First-principles data

At the RPBE//rev-vdW-DF2 level, the reaction Rh(C2H4)2(acac)* → Rh(CH3C(O)CHC(CH2)O)(C2H4)2* + H* on Rh(211) precovered with 7.3 CO per nm² (1.78 nm² cell, acac: acetylacetonate) shows an apparent activation barrier, referenced to the gas-phase reactant of 3.23 eV.

According to PBEsol ΔSCF on r2SCAN+rVV10 geometries, a C atom (bonded to 3 H and Hf) of intact adsorbed HfCp2Me2 on OH-terminated m-HfO2(-111) (terminal OH: 2.3 nm⁻², bridging OH: 2.3 nm⁻²) (0.76 nm⁻² coverage) (remark: not checked against measurements) has a core-level C 1s binding-energy shift (relative to C bonded to 3 H and Hf in gaseous HfCp2Me2) of -0.21 eV.

At the r2SCAN+rVV10 level, one Kr atom in amorphous phase of GeS2 (bottleneck geometry for a single cell: centre to nearest atom of the empty glass 2.32 Å, shortest guest–glass separation Kr···S 3.10 Å) (remark: a learned potential made the glass) shows a diffusion jump length λ of 5.0 Å, a maximum host-atom displacement between the endpoints of the migration step of 1.4 Å, a barrier height of that single hop above the higher of its two minima, at coarser numerical settings of 0.40 eV and an ETS − E(deeper site) for that single hop at coarser settings of 0.40 eV.

According to HSE06, a Si dangling bond (backed by two O and one Si) with added Cl near the interface of SiO2 on Si(111) (d_int = 1.4 Å (in a-SiO2, from interface #1)) (remark: one site in one model; the site was built around H, so may be tight; a lower structure may be missing; not checked against measurements) has a Cl binding energy at fixed charge state q = 0 (free-atom reference, positive = bound) of 4.54 eV, an E_bind (isolated Cl atom reference, EF = E_VBM(Si), > 0 if bound) of 3.91 eV, a chlorine binding energy referenced to the free atom for a Fermi level in the middle of the silicon band gap (positive when bound) of 4.47 eV and a chlorine binding energy referenced to the free atom for a Fermi level at the silicon conduction band edge (positive when bound) of 4.54 eV.

According to RPBE on rescaled rev-vdW-DF2 geometries, interstitial O in the subsurface of Si-terminated tetragonal MoSi2(112) (O coverage 9.7 atoms/nm² (8 per cell), most weakly bound atom at its most stable subsurface site within 2.15 Å of the surface, the rest staying adsorbed) (remark: the same calculation in rev-vdW-DF2 missed its lab check on pure metals; the layer reconstructs the surface, and other reconstructions may be lower; a whole plane shifted sideways, so it may depend on the slab's size; metastable, as a structure with a displaced host atom lies over 1 eV lower; reference state: metastable, as a structure with another adatom moved lies lower) has an energy relative to the adsorbed state O* of 1.17 eV.

At the rev-vdW-DF2//r2SCAN+rVV10 level, the reaction Al* + 3 F* + 2 C2H6(g) → Al vacancy + AlF(C2H5)2(g) + 2 HF(g) at a top Al atom (originally bonded to 5 F) on α-phase AlF3(11-20) (A = 1.39 nm² per surface cell) (remark: r2SCAN+rVV10 missed its lab check on which materials etch) shows an overall reaction energy per removed atom of 7.33 eV.

According to RPBE on r2SCAN geometries, Hf migration by the vacancy mechanism in RuTi (Pm-3m) (starting from Hf on Ru's site and a vacancy of Ru, whose lowest pair has Hf moved to Ti's site, rich limits set by the pure elements or spontaneous vacancies, ignoring other compounds) (remark: the same calculation in r2SCAN missed its lab check; a structure wasn't relaxed in its final electronic state; may not be converged with the cell's size; an upper bound; diffusion in real samples may be far faster) has an activation energy of diffusion with equilibrium vacancies, Ru-rich of 5.84 eV and an activation energy of diffusion with equilibrium vacancies, Ti-rich of 4.35 eV.

According to LAK with a full core hole on r2SCAN geometries, an O atom (neighbours In at 2.05 Å (which has 5 O), In at 2.11 Å (6 O), In at 2.12 Å (5 O)) in amorphous indium-gallium oxide (3:1 In:Ga) (no defects, quench #8, broadening = 1 eV, energy calibrated to expt. ZnO peak) (remark: such values missed their lab check; a learned potential made the glass) has an energy of the 5th of 5 peaks in the oxygen K-edge X-ray absorption spectrum of 546.1 eV.

According to r2SCAN ΔSCF on r2SCAN+rVV10 geometries, a C atom (in C16H41HfN4, which has no bond to the surface; bonded to 2 H, N and C; C-N 1.50 Å, C-C 1.52 Å; one of 3 alike) of reacted Hf(NEt2)4 (turned into C16H41HfN4 (with H from the slab, with no bond to the surface)) on Ru(0001), with a full layer of H in fcc hollows (coverage 0.63 per nm²) (remark: its lab check passed, but had no case like this; other products may be lower; the hole is probably overscreened in this small cell) has a C 1s core-level binding energy relative to EF (calibrated against one experimental peak) of 286.95 eV.

At the LAK on r2SCAN geometries level, P63mc 4H-SiC with 6.25% Tl occupancy of the C sublattice (3.0×10²¹ cm⁻³) (r2SCAN cell dimensions of the dopant-free crystal, periodic neutral dopants, h site 4-fold coordinated by Si, local point group 3m, spin-orbit effects excluded) (remark: not checked against measurements; the structure may be peculiar to so small a cell; another form is close in energy, and other methods may prefer it) shows a VBM energy of the doped crystal relative to the pristine VBM, after alignment at the host cores of -0.304 eV, an unfolded spectral weight of the valence band maximum of 71 % and a percentage contribution of thallium to the valence band maximum (VBM) of 0.3 %.

According to ωB97X-D3(BJ), gaseous SeMe(NHtBu) (name: (tert-butylamido)(methyl)selenium) has a Se–C distance (center to ligand) of 1.932 Å, a distance between Se and N of 1.844 Å and a C–Se–N angle of 97 °.

At the PBEsol level, a 2-atom Pt cluster on β-Si3N4(10-10) with 4.5 NH2 and 4.5 NH per nm² (lowest form found, unreacted with the surface) (remark: the same calculation in r2SCAN+rVV10 missed its lab check; may include a change of the surface itself; a lower flat form between the capping groups may have been missed) shows an energy per atom above the bulk-metal reference of 2.83 eV.

At the r2SCAN on HSE06 geometries level, Zn on In's site next to interstitial F in bixbyite In2O3 (Ia-3) (charge -1, spin 1/2, on the In site with 6 O at a mean 2.18 Å, about C1 symmetry, nucleus: In with 6 O at 2.11 to 2.24 Å, 3.53 Å from the atom with the most spin) (remark: the isotropic part lacks core polarization) shows an isotropic part of the ¹¹⁵In hyperfine interaction of -25.3 MHz and a ¹¹⁵In dipolar hyperfine coupling T (A∥ = A_iso + 2T) of 0.54 MHz.

According to r2SCAN+rVV10, a shorted capacitor of wurtzite Al0.67Sc0.33N (0001) between Ti-ended TiN(111) electrodes (8 cation planes thick, ordered alloy with zigzag chains of the rarer cation, rock-salt TiN strained to fit the film, abrupt single-domain model, with 1/3 N removed and 1/3 O added for each outermost cation at its top interface, polarized away from the top interface, at the interface that the polarization points away from) (remark: not checked against measurements; the electrode is strained by up to 5.6%) has a height of the first electrode layer above the film's outermost cations of 2.46 Å, a buckling of the first electrode layer of 0.03 Å, a Bader charge per unit area of the electrode half nearer the interface of 4.40 e/nm², a ⟨q_Bader⟩ of the film's outermost N atoms of -2.21 e, a ⟨q_Bader⟩ of the film's outermost O atoms of -1.66 e and a furthest extent of the film's nitrogen beyond its last cation layer towards the electrode of 0.77 Å.

According to r2SCAN with half a core hole, an O atom (neighbours Ga at 1.85 Å (which has 4 O), Zn at 1.92 Å (4 O), Zn at 2.04 Å (5 O)) in amorphous gallium-zinc oxide (1:1 Ga:Zn) (no defects, quench #2, broadening = 1 eV, energy calibrated to expt. ZnO peak) (remark: not checked against measurements; a learned potential made the glass) has an O K-edge absorption cross section at the 1st of 2 peaks of 1.21 Mb and a peak absorption cross section at the oxygen K edge (2nd peak out of 2) of 0.58 Mb.

At the r2SCAN on HSE06 geometries level, a vanadium-on-Si substitution in sinoite (disilicon dinitride oxide) (charge 0, spin 1/2, about C1 symmetry, nucleus: Si with 1 O at 1.62 Å and 3 N at 1.71 to 1.73 Å, 2.97 Å from the atom with the most spin) (remark: the isotropic part lacks core polarization) shows an isotropic HFCC of ²⁹Si of -19.4 MHz and an anisotropic ²⁹Si hyperfine constant b (A∥ = a + 2b) of -1.32 MHz.

According to PBEsol ΔSCF on r2SCAN geometries, Mg on Si's site next to interstitial F in 4H-SiC (P63mc) (4H polytype, charge -1, on the Si site with 4 C at 1.88 to 1.89 Å, atom: Mg with 1 F at 1.77 Å, 4 C at 2.02 to 2.32 Å and 3 Si at 2.57 to 2.59 Å, part of the defect) (remark: such values missed their lab check, which had only other elements; the frozen core may make Mg's shifts 10 to 20% too large) has a ΔEB(Mg 2p) relative to Mg_Si (q = -2) of 0.89 eV.

According to HSE06, a Mo interstitial defect (Mo_i) in α-alumina (R-3c, no. 167) (charge +2, spin 1, about S6 symmetry, nucleus: Al with 6 O at 1.81 to 2.03 Å, 2.88 Å from the atom with the most spin, mean of 6 alike) (remark: the isotropic part lacks core polarization) has a ²⁷Al isotropic hyperfine coupling constant of 3.44 MHz and a ²⁷Al anisotropic hyperfine constant b (A∥ = a + 2b) of 0.72 MHz.

At the PBEsol level, amorphous Ti36Si24N40 (melt-quenched) (remark: not fully relaxed; a learned potential made the glass) shows a ρ of 3.95 g/cm^3.

According to r2SCAN molecular dynamics, the recoil ejection of H from the surface of initially bare Si(100), with buckled dimers (p(2×2)), then modified (added HCl: 3.4 per nm²) (kick along the outward normal to the H atom, which has 1 H-Si bond to the surface and lies 0.52 Å below the highest atom, 1.18 nm² cell at 0 K, one trajectory after a recoil of 3.722 eV) has a H restoring force (t = 2.13 fs) of 2.96 eV/Å, a H restoring force (t = 4.94 fs) of 2.46 eV/Å, a H restoring force (t = 9.17 fs) of 0.80 eV/Å and a H restoring force (t = 15.22 fs) of 0.31 eV/Å.

At the rev-vdW-DF2 level, an ordered monolayer of the thiol C6H5F9S (R-SH → RS* + ½ H2, R = 1H,1H,2H,2H-perfluorohexyl) on pristine Pt(111) (coverage 3 molecules nm⁻², 1 per surface cell) (remark: not checked against measurements) shows a SAM formation energy per molecule vs the unfunctionalized surface and gas-phase precursor (negative if exothermic) of -2.02 eV, an area-normalized reaction energy with respect to the uncoated substrate and the vapor (negative values favorable) of -6.0 eV/nm² and a work function of the surface without the monolayer of 5.98 eV.

According to r2SCAN, interstitial oxygen near the GeO2/Ge(001) heterointerface (in amorphous GeO2, 5.2 Å away from interface 1, relaxed coordination 1 × Ge + 1 × O in charge state 0 and 2 × Ge in charge state -2) (remark: one site in one model; shallow levels aren't counted; the defect moves or rebonds away from this site; its depth differs with its charge) has a stable defect charge state q from VBM to CBM of Ge of -2 e.

According to LAK with a full core hole on r2SCAN geometries, an O atom (neighbours Ga at 1.89 Å (which has 4 O), Ga at 1.91 Å (4 O), Zn at 1.95 Å (4 O); 2.12 Å from the defect) at an O vacancy (charge +2; the missing O was bonded to 2 In and 1 Ga; nearest metals Ga at 2.0 Å, In at 2.4 Å, Zn at 2.8 Å, Ga at 2.8 Å and In at 2.8 Å) in a-InGaZnO4 (low density, 4.75 g/cc) (remark: such values missed their lab check; a learned potential made the glass; includes a lasting rearrangement of the glass) has an O K-edge onset energy relative to that of the same atom in the defect-free cell of 0.29 eV and an O K-edge XAS spectral centroid relative to that of the same atom in the absence of the defect of -0.03 eV.

According to r2SCAN, a Ge vacancy near the SiO2/Si0.5Ge0.5(001) interface (Si0.5Ge0.5 strained to Si) (interface 2, 2.0 Å on the Si0.5Ge0.5 side, 1 Ge + 3 Si coordination at the site, EF = EV of Si0.5Ge0.5, vs. Ge) (remark: one site in one model; a nearby site is lower; a lower state of another sort isn't counted; the defect moves or rebonds away from this site; includes a wider rearrangement of the stack; not checked against measurements) has a formation energy for a defect charge of -2 of 3.44 eV.